With LAK on r²SCAN geometries, we obtain for an In atom (bonded to 6 O; 3.93 Å from the defect) at an O vacancy (charge +2; the missing O was bonded to 4 Zn; nearest metals Zn at 2.0 Å, Zn at 2.4 Å, Zn at 2.8 Å, Zn at 2.8 Å and Zn at 3.1 Å) in amorphous In-Zn mixed oxide with a molar In-to-Zn ratio of 1:2 (remark: such values missed their lab check, which had only other elements; a learned potential made the glass; includes a lasting rearrangement of the glass) a quadrupole coupling C_Q of ¹¹⁵In of -103 MHz.
Calculations on an In atom (bonded to 4 O at 2.00 to 2.15 Å) in amorphous In-Zn oxide (In:Zn = 2:1) (defect-free, quenched sample 7) with LAK on r²SCAN geometries (remark: such values missed their lab check, which had only other elements; a learned potential made the glass; the sign means little, as η is near 1) yield a quadrupole coupling C_Q of ¹¹⁵In of -245 MHz.
Calculations on an In atom (with a share of the trapped electrons; neighbours O at 2.10, 2.13, 2.30 and 2.34 Å; nearest metal In at 3.08 Å; 1.76 Å from the defect) at an O vacancy (charge 0; the missing O was bonded to 4 In; nearest metals In at 1.8 Å, In at 2.0 Å, In at 2.4 Å, In at 2.7 Å and In at 3.6 Å) in amorphous In-Ga-Zn-O (In:Ga:Zn = 4:1:1) with r2SCAN (remark: such values missed their lab check, which had only other elements; a learned potential made the glass; it may ionize in a larger cell; the sign means little, as η is near 1) yield a quadrupole coupling C_Q of ¹¹⁵In of 148 MHz and a field-gradient asymmetry η of 0.91.
With LAK on r²SCAN geometries, we obtain for an In atom (bonded to 5 O; to 6 O without the defect; 3.87 Å from the defect) at interstitial H (charge -1; as H on metal; nearest metals In at 1.7 Å, Zn at 2.2 Å, Ga at 3.0 Å, In at 3.1 Å and In at 3.5 Å) in amorphous In-Ga-Zn oxide (In:Ga:Zn = 10:1:1) (remark: such values missed their lab check, which had only other elements; a learned potential made the glass; usually not the lowest form at this charge; includes a lasting rearrangement of the glass; the sign means little, as η is near 1) a quadrupole coupling C_Q of ¹¹⁵In of -331 MHz.
With r2SCAN, we obtain for an In atom (bonded to 5 O; 3.14 Å from the defect) at interstitial H (charge -1; as a hydroxyl; nearest metals Ga at 2.4 Å, Ga at 2.8 Å, Zn at 2.8 Å, In at 2.9 Å and In at 3.1 Å) in amorphous In-Ga-Zn-O (In:Ga:Zn = 2:3:1) (remark: such values missed their lab check, which had only other elements; a learned potential made the glass; it may ionize in a larger cell; metals trap two of the electrons, and in HSE06 such forms are almost never as stable as charge +1; includes a lasting rearrangement of the glass) a quadrupole coupling C_Q of ¹¹⁵In of 129 MHz and a field-gradient asymmetry η of 0.18.
Calculations on an In atom (bonded to 5 O at 2.07 to 2.32 Å) in In2O3 (amorphous) (pristine, quenched model 5) with LAK on r²SCAN geometries (remark: such values missed their lab check, which had only other elements; a learned potential made the glass; the sign means little, as η is near 1) yield a quadrupole coupling C_Q of ¹¹⁵In of 96 MHz.
Calculations on an In atom (bonded to 6 O; 2.97 Å from the defect) at an O vacancy holding two H (charge +2; as one H on metal and a hydroxyl; the missing O was bonded to 3 In; nearest metals In at 1.9 Å, In at 2.2 Å, In at 2.7 Å, In at 3.1 Å and In at 3.3 Å) in amorphous In-Zn mixed oxide with a molar In-to-Zn ratio of 5:1 with HSE06 on r²SCAN geometries (remark: such values missed their lab check, which had only other elements; a learned potential made the glass) yield a quadrupole coupling C_Q of ¹¹⁵In of -390 MHz.
Calculations on an In atom (bonded to 5 O at 2.00 to 2.39 Å) in amorphous In-Ga-Zn-O (In:Ga:Zn = 1:2:1) (pristine, quenched model 5) with r²SCAN with semicore states (remark: such values missed their lab check, which had only other elements; a learned potential made the glass; the sign means little, as η is near 1) yield a quadrupole coupling C_Q of ¹¹⁵In of 447 MHz.
Calculations on an In atom (bonded to 5 O; 3.21 Å from the defect) at an O vacancy holding one H (charge -1; as H on metal; the missing O was bonded to 1 Ga and 2 Zn; nearest metals Zn at 1.2 Å, Zn at 1.8 Å, Ga at 1.9 Å, Zn at 3.3 Å and Ga at 3.8 Å) in low-density amorphous InGaZnO4 (5.53 g/cm³) with HSE06 on r²SCAN geometries (remark: such values missed their lab check, which had only other elements; a learned potential made the glass; it may ionize in a larger cell; metals trap two of the electrons, and in HSE06 such forms are almost never as stable as charge +1; the sign means little, as η is near 1) yield a quadrupole coupling C_Q of ¹¹⁵In of 194 MHz.
Calculations on an In atom (bonded to 5 O and 1 H; to 5 O without the defect; 2.22 Å from the defect) at interstitial H (charge -1; as H on metal; nearest metals Zn at 1.6 Å, Zn at 1.9 Å, In at 2.2 Å, Zn at 3.0 Å and Zn at 3.1 Å) in amorphous In-Zn oxide (In:Zn = 1:3) with LAK on r²SCAN geometries (remark: such values missed their lab check, which had only other elements; a learned potential made the glass; usually not the lowest form at this charge) yield a quadrupole coupling C_Q of ¹¹⁵In of 253 MHz.
With HSE06 on r²SCAN geometries, we obtain for an In atom (bonded to 6 O; to 5 O without the defect; 3.88 Å from the defect) at interstitial H (charge -1; as H on metal; nearest metals In at 1.8 Å, In at 2.3 Å, Ga at 2.4 Å, Ga at 2.6 Å and Ga at 2.9 Å) in amorphous In-Ga oxide (In:Ga = 3:1) (remark: such values missed their lab check, which had only other elements; a learned potential made the glass; it may ionize in a larger cell; usually not the lowest form at this charge; the sign means little, as η is near 1) a quadrupole coupling C_Q of ¹¹⁵In of 197 MHz.
Calculations on an In atom (bonded to 6 O at 2.09 to 2.23 Å) in amorphous In-Ga-Zn-O (In:Ga:Zn = 3:2:1) (pristine, quenched model 4) with LAK on r²SCAN geometries (remark: such values missed their lab check, which had only other elements; a learned potential made the glass) yield a quadrupole coupling C_Q of ¹¹⁵In of -176 MHz.
With LAK on r²SCAN geometries, we obtain for an In atom (bonded to 6 O at 2.09 to 2.26 Å) in amorphous In-Ga-Zn-O (In:Ga:Zn = 5:1:6) (pristine, quenched model 7) (remark: such values missed their lab check, which had only other elements; a learned potential made the glass) a quadrupole coupling C_Q of ¹¹⁵In of 121 MHz.
Calculations on an In atom (bonded to 6 O; 3.97 Å from the defect) at an O vacancy (charge 0; the missing O was bonded to 1 In and 2 Ga; nearest metals In at 1.5 Å, Ga at 1.6 Å, Ga at 2.4 Å, Zn at 2.7 Å and In at 3.4 Å) in amorphous In-Ga-Zn-O (In:Ga:Zn = 3:1:1) with r2SCAN (remark: such values missed their lab check, which had only other elements; a learned potential made the glass) yield a quadrupole coupling C_Q of ¹¹⁵In of 99 MHz and a field-gradient asymmetry η of 0.35.
Calculations on an In atom (bonded to 5 O at 2.06 to 2.46 Å) in amorphous In-Ga mixed oxide with a molar In-to-Ga ratio of 1:2 (pristine, quenched model 5) with LAK on r²SCAN geometries (remark: such values missed their lab check, which had only other elements; a learned potential made the glass) yield a quadrupole coupling C_Q of ¹¹⁵In of -88 MHz.
Calculations on an In atom (bonded to 5 O; 2.63 Å from the defect) at interstitial H (charge +1; as a hydroxyl; nearest metals Ga at 2.4 Å, In at 2.6 Å, Ga at 2.7 Å, Zn at 2.9 Å and Ga at 3.2 Å) in amorphous In-Ga-Zn-O (In:Ga:Zn = 1:3:2) with LAK on r²SCAN geometries (remark: such values missed their lab check, which had only other elements; a learned potential made the glass) yield a quadrupole coupling C_Q of ¹¹⁵In of -346 MHz.